Simulation summary

Compound	Symmetry	Case	Theory	Lattice constant a [angstrom]	Average bond length at the dopant site (15 nearest neighbors) [angstrom]	per-atom volume change ΔV/V0 [%]
Cs4PdPtC4	#164	barium dopant on a cesium site (15-fold site), with 25% barium	PBE	5.566	3.836	-6.158